Calculated properties

formula & space group & case & method & remark & result & expt. \\
\hline
germanium(II) telluride & P6$_{3}$mc & - & r2SCAN's bands fitted to HSE06's (with spin-orbit coupling) & - & E$_{g}$ used (HSE06+SOC, < 0 for band overlap) -0.15 eV & - \\
Sr2AlRhO6 & Fm-3m & - & GGA-PBEsol & - & crystal density 5.94 g/cm3; decomposition energy ΔE$_{d}$ (compound minus competing phases) -31 meV/atom; Fermi-level density of states 0.41 per eV per atom & - \\
Be2TiO4 & Cmmm & temperature: 300, grain: 20 & Boltzmann equation in PET-MAD, on a structure that the potential relaxed and DFT didn't & - & relative coherence contribution to the lattice thermal conductivity at 300 K (BTE, machine-learned potential) 3.73 %; relative contribution of four-phonon processes to the scattering of heat-carrying modes at 300 K, from the Boltzmann transport equation with a machine-learned potential 8.3 %; phonon mean free path at 50% cumulative lattice thermal conductivity at 300 K (BTE, machine-learning potential) 24.4 nm; lattice thermal conductivity κ$_{a}$ at 300 K (Boltzmann transport, ML potential) 10.75 W/mK; κ$_{L}$ along b at 300 K (BTE, MLIP) 14.13 W/mK; phonon thermal conductivity along the c axis at 300 K from the BTE with an ML potential 32.49 W/mK & - \\
braggite (PdPt$_{3}$S$_{4}$) & - & (1 2 1) surface plane & r²SCAN & - & surface energy σ 0.99 J/m² & - \\
MgO2 & Pa-3 & - & r2SCAN+U & - & crystal density 3.31 g/cm3 & density = 3.3 g/cm³ \\
gallium tin selenide Ga$_{2}$SnSe$_{3}$ & P3m1 & - & r2SCAN+rVV10 & - & cell volume per atom 27.0 Å^3/atom & - \\
Cs3AuSi4 & Pmmn & - & r²SCAN & - & bulk modulus K 20 GPa & - \\
MgSi$_{2}$O$_{5}$ & Cmme & - & r²SCAN & - & high-frequency dielectric constant ε$_{∞}$ (r2SCAN) 2.19 & - \\
titanium gallium carbide Ti$_{5}$Ga$_{2}$C$_{3}$ & R$\bar{3}$m & - & r²SCAN & - & magnetization M 0.00 μB per atom & - \\
CdP & Pbca & temperature: 900, bands: hse06, carriers: electrons, doping: 19 & AMSET without the carriers' screening of phonons (r2SCAN's bands fitted to HSE06's, with spin-orbit coupling) & - & thermoelectric power from AMSET for 10¹⁹ electrons/cm³ at 900 K -439 μV K⁻¹; maximum n-type power factor at 900 K (AMSET) 28.4 μW/(cm K²); n-type PF_max at 900 K (AMSET, best axis) 32.4 μW/(cm K²); ratio of the maximum n-type power factor along the best axis to the worst-axis power factor at the same carrier concentration (AMSET, 900 K) 1.3; zT_max (n-type, 900 K, assumed κ$_{lat}$) 1.43 & - \\
magnesium tungsten molybdenum nitride MgWMoN$_{4}$ & R3m & - & r²SCAN & - & crystal density 8.91 g/cm3; decomposition energy ΔE$_{d}$ (compound minus competing phases) 31 meV/atom; atomization energy per atom 5.70 eV atom⁻¹ & - \\
LuAuO2 & R-3m & temperature: 300 & Boltzmann equation in r2SCAN & - & lattice thermal conductivity (κ$_{xx}$ + κ$_{yy}$ + κ$_{zz}$)/3 at 300 K (r2SCAN, BTE) 7.10 W/mK; smallest principal value of the lattice thermal conductivity tensor at 300 K calculated with the r²SCAN functional 5.50 W/mK; ratio of maximum to minimum directional lattice thermal conductivity at 300 K from the Boltzmann transport equation with the r2SCAN functional 1.42; r2SCAN Boltzmann-equation mean phonon linewidth relative to frequency at 300 K 4.01 %; off-diagonal share of the lattice thermal conductivity at 300 K from r2SCAN Boltzmann transport 1.71 % & - \\
cesium potassium germanide Cs$_{3}$KGe & I$\bar{4}$3m & wavelength: 555, thickness: 200 & r2SCAN, from the optical spectrum & - & Drude plasma frequency 1.54 eV & - \\
magnesium gallium oxide Mg$_{5}$Ga$_{6}$O$_{14}$ & P$\bar{1}$ & temperature: 300 & Boltzmann equation in r2SCAN & - & lattice thermal conductivity (κ$_{xx}$ + κ$_{yy}$ + κ$_{zz}$)/3 at 300 K (r2SCAN, BTE) 11.47 W/mK; smallest principal value of the lattice thermal conductivity tensor at 300 K calculated with the r²SCAN functional 10.1 W/mK; ratio of maximum to minimum directional lattice thermal conductivity at 300 K from the Boltzmann transport equation with the r2SCAN functional 1.22; r2SCAN Boltzmann-equation mean phonon linewidth relative to frequency at 300 K 1.54 %; off-diagonal share of the lattice thermal conductivity at 300 K from r2SCAN Boltzmann transport 7.33 % & - \\
SrPt4P6 & C2/c & - & Boltzmann equation in r2SCAN & - & off-diagonal share of the lattice thermal conductivity at 300 K from r2SCAN Boltzmann transport 0.85 %; ratio of maximum to minimum directional lattice thermal conductivity at 300 K from the Boltzmann transport equation with the r2SCAN functional 1.24; minimum over directions of the lattice thermal conductivity κ$_{l}$ at 300 K from r2SCAN Boltzmann transport 12.73 W/mK; r2SCAN Boltzmann-equation mean phonon linewidth relative to frequency at 300 K 0.38 %; average κ$_{L}$ (r2SCAN, 300 K) 14.4 W/mK & - \\
vanadium iridium germanide VIrGe & F$\bar{4}$3m & (3 3 1) surface plane & r²SCAN & may be polar & surface energy σ 2.28 J/m² & - \\
scandium magnesium niobium phosphide Sc$_{3}$MgNbP$_{5}$ & P6$_{3}$mc & - & r²SCAN & - & cell volume per atom 18.2 Å^3/atom & - \\
copper titanium tin oxide Cu$_{2}$Ti$_{2}$SnO$_{8}$ & C2/m & - & r2SCAN+U & - & lowest optical phonon frequency ω$_{opt}$(Γ) 59 cm-1 & - \\
yttrium bismuth selenide Y$_{2}$BiSe$_{4}$ & Imma & - & r²SCAN & - & magnetization M 0.00 μB per atom & - \\
bismuth titanium fluoride BiTiF$_{7}$ & P2$_{1}$ & - & r²SCAN & - & magnetization M 0.00 μB per atom & - \\
LiCu2TaTe4 & P-42m & - & HSE & - & calculated minimum vertical gap between the valence and conduction bands 2.08 eV & - \\
CuTeCl$_{5}$ & C2 & - & r2SCAN+U+rVV10 & - & magnetization M 0.00 μB per atom & - \\
ilmenite-type CuVO$_{3}$ & R$\bar{3}$ & gap: HSE06, wavelength: 240, period: 100, width: 30, height: 150 & Meep, on r2SCAN+U with the gap of HSE06 & - & wire grid polarizer contrast ratio at 240 nm 39.4 dB; optical transmission through the wire-grid polarizer (WGP) at 240 nm 41 % & - \\
Zn$_{4}$AlSbTe$_{4}$ & R3m & - & r²SCAN & - & calculated Kane parameter E$_{p}$ for the transition across the lowest direct bandgap 2.54 eV & - \\
silver monobromide & P4/nmm & - & r2SCAN+rVV10 & - & DOS effective mass of electrons m$_{de}$ 0.23 m_0; hole density-of-states effective mass 4.06 m_0; smallest vertical gap to the next band up among states near the conduction band edge 1.46 eV; m*$_{e}$ along the lightest axis 0.22 m_0; electron effective mass in the heaviest direction 0.26 m_0; abs(E$_{c}$↑ − E$_{c}$↓) 0.00 eV & AgBr (Fm-3m): electron mass = 0.29 m_e \\
SrTa4O11 & P6322 & - & r²SCAN & - & bulk modulus K 188 GPa & - \\
molybdenum monoboride & P2$_{1}$/m & spin-orbit: if heavy & r²SCAN & - & r2SCAN logarithmically averaged phonon energy ħω_log, with the spin-orbit coupling correction if any 27.0 meV; London magnetic penetration depth of the defect-free crystal (r2SCAN plus any SOC correction) 49 nm; superconducting coherence length in the clean limit 24 nm; relative spread of the superconducting gap over the Fermi surface (r2SCAN, with any SOC correction) 32 %; product λ⟨ω²⟩ of EPC constant and mean square phonon frequency in r2SCAN, with any SOC correction 1122 meV² & - \\
Ga5Al7O16 & P63/mmc & - & HSE & - & calculated VBM–CBM gap 4.05 eV & - \\
AuCd-type MoIr & - & (1 0 0) surface plane & r²SCAN & - & surface energy σ 2.68 J/m² & - \\
Pt2TiO6 & P42/mnm & - & r²SCAN & - & bulk modulus K 257 GPa & - \\
D019 Mn$_{3}$Sn & - & - & r²SCAN & - & rigidity modulus 48 GPa; elastic modulus (E) 120 GPa & - \\
Hf-Ni-Sn compound Hf$_{2}$Ni$_{2}$Sn & P4$_{2}$/mnm & (1 1 2) surface plane, no spin & r²SCAN & - & work function Φ 4.01 eV & - \\